| Formula | System | Functional | Result |
|---|---|---|---|
| the transition state of the gas-phase protolysis Nb(CH3)3Cl2 + N2H4 → Nb(NH2NH)(CH3)2Cl2 + CH4 | singlet path | ωB97X-D3(BJ) | Nb-C distance (breaking bond) 2.40 Å; Nb-C Mayer bond order (breaking bond) 0.69; H-N distance (breaking bond) 1.24 Å; H-N Mayer bond order (breaking bond) 0.41; Nb-N distance (forming bond) 2.18 Å; Nb-N Mayer bond order (forming bond) 1.00 |
| gas-phase Nb(CH3)3Cl2 + BH3 ligand-exchange product complex before dissociation into NbH(CH3)2Cl2 and BH2CH3 | 2S+1 = 1 | ωB97X-D3(BJ) | Nb-C distance (bond that the reaction breaks) 3.81 Å; Nb-C Mayer bond order (bond that the reaction breaks) 0.00; B-H distance (bond that the reaction breaks) 1.28 Å; B-H Mayer bond order (bond that the reaction breaks) 0.60; Nb-H distance (bond that the reaction forms) 1.96 Å; Nb-H Mayer bond order (bond that the reaction forms) 0.33 |
| gas-phase protolysis NbCp(CO)4 + HI → NbI(CO)4 + CpH | - | ωB97X-D3(BJ) | Nb-C distance (reacting bond in the first reactant) 2.38 Å; Nb-C Mayer bond order (reacting bond in the first reactant) 1.92; Hirshfeld charge on the Nb in the first reactant 0.33 e; H-I distance (reacting bond in the second reactant) 1.61 Å; H-I Mayer bond order (reacting bond in the second reactant) 0.99 |